Simulation summary

* SrBa2Ge6 (Immm, #71), (100) surface, film 9.3 angstroms in thickness: r²SCAN γ_surf 0.68 J m-2
* Fe3Co5Pd2 (P3m1), Cu substituting for Fe (site 2 of 3), 16.7% Cu: rev-vdW-DF2 D(E) averaged from about 0.4 eV below to about 0.4 eV above E_F 1.265 states/eV per atom, spin polarisation near the Fermi level -42.36 %, total magnetic moment per cell 30 μB, largest single-site spin moment (m_max) 2.597 μB
* AuMgSb, (110) slab, with a thickness of about 11 Å, orientation given in the ordered crystal's own axes: HSE06 workfunction 4.16 eV
* Cr3V2 (I4/mmm, #139): rMS-RPBEl D(E) averaged from about 0.4 eV below to about 0.4 eV above E_F 0.761 states/eV per atom
* Mn2TaGe (Fm-3m, #225), (110) surface, film 8.3 angstroms in thickness: HSE06 workfunction 4.36 eV
* Ag6Au8Pt (R-3, #148): EAM (force field) minimum optical phonon frequency ω_min at the Γ point (imaginary modes negative) 23.84 cm-1
* MoZr3C2N2 (P1, #1), neutral carbon vacancy (V_C) (next to 1 Mo and 5 Zr), 32-atom supercell, elemental reference states: HSE06 (remark: doubtful: it includes the strain energy of another functional's geometry) energy of formation 1.38 eV
* CdZn3Se2Te2 (Cm): Stillinger-Weber (force field) (remark: without LO-TO splitting) highest optical phonon frequency at Γ 305 cm-1
* Bi2SmO4Br (P4/mmm, #123), neutral bismuth vacancy (V_Bi), 32-atom simulation cell: HSE06 total magnetic moment per cell 17.17 μB, largest single-site spin moment (m_max) 4.846 μB
* Sn2Si5 (C2/m, #12), (100) surface, H-terminated 16.4 Å slab: LDA EA 4.23 eV
* FeSi-type AlPd, germanium substitutional on aluminum (Ge_Al), on 1 of 16 sublattice sites: r²SCAN (remark: doubtful) ΔE_sub 0.96 eV
* ordered Cd0.5Hg0.5S (R3m, #160), copper substitutional on mercury (Cu_Hg), on 1 of 7 sublattice sites: MACE-MPA-0 (machine-learned potential) ΔE_sub 0.05 eV
* BiSnNi, (11-20) slab, with a thickness of about 8 Å, orientation given in the ordered crystal's own axes: HSE06 workfunction 4.42 eV
* Mo4WNb2 (R3m, #160), tantalum substitutional on niobium (Ta_Nb) (site 1 of 2), on 1 of 8 sublattice sites: AM05 (remark: doubtful: it includes the strain energy of another functional's geometry) ΔE_sub -0.13 eV
* ordered In0.375Ga0.375Al0.25P (Pmm2, #25), neutral antisite aluminum on the indium sublattice (Al_In) (site 2 of 2), 64-atom supercell, elemental reference states: PET-MAD-S 1.6 (machine-learned potential) energy of formation -0.83 eV
* Ba3SrMg4 (P4/mmm), neutral Mg vacancy (8-fold site), 32-atom cell: PBEsol D(E) averaged from about 0.4 eV below to about 0.4 eV above E_F 1.000 states/eV per atom